Computed values

| compound | symmetry | system | theory | remark | result |
|---|---|---|---|---|---|
| Hf9W4S (20-21) surface | P6_3/mmc, hexagonal | - | r²SCAN | - | surface energy 2.19 J/m² |
| AgAlP2S6 | P-31c, trigonal | - | r2SCAN+rVV10 | - | exfoliation energy 16.6 meV/Å² |
| KSnCl3 | Pnma | (001) surface | r2SCAN+rVV10 | - | surface energy 0.17 J/m² |
| Na5Au3Hf4O12 | C2/m, monoclinic | - | r²SCAN | - | shear modulus 44 GPa; elastic modulus (E) 115 GPa |
| Ni2GaSi | P2_1, monoclinic | slab: large | r²SCAN | −0.37 eV on another face | E_ads(H) from r2SCAN -0.14 eV |
| VIr4Be3 | Pmmn, orthorhombic | - | r²SCAN | - | mass density 15.08 g cm⁻³; energy relative to competing phases 32 meV per atom; atomization energy per atom 6.21 eV per atom; density of states at the Fermi level 0.24 per eV per atom |
| Cu13O7 | C2/m, monoclinic | - | r2SCAN+U+rVV10 | - | incompressibility 86 GPa |
| ZrSiSe (001) surface | P4/nmm, tetragonal | - | r²SCAN | - | surface energy 0.15 J/m² |
| TlMg15ScSi7O32 | Cm, monoclinic | - | r2SCAN0 | - | computed band-gap energy 6.53 eV |
| Sr39CaLaCu15O64 | P1 | - | r2SCAN+U | - | formation energy from the elements -2.35 eV per atom |
| Zr2NbTe3 | P-62m | - | r2SCAN+rVV10 | - | mean atomic volume 23.1 Å^3/atom |
| Cs6Rb8Si4Te3F24 | R-3m | (0001) surface | r²SCAN | from the mean of two faces 0.4 eV apart; about 0.3 eV more on a face of like energy | IE (semilocal DFT) 3.03 eV; electron affinity (semilocal DFT) 0.34 eV |